low-cristobalite SiO₂(101) (single-silanol coverage: 4.9 nm⁻²), band of the symmetric Ru-C stretch of CH bonded to two C and Ru (one mode per cell) at the reacting site before the step O-Ru(C5H5)* + HCOOH → O-Ru(O2CH)* + CpH (earlier: RuCp2 binds at O-H and loses Cp as CpH), cell covering 1.6 square nanometres by rev-vdW-DF2 (remark: not checked against measurements; less sure, as it couples to atoms that were held) -> I_IR per cell (E ⊥ surface) 8.0 km/mol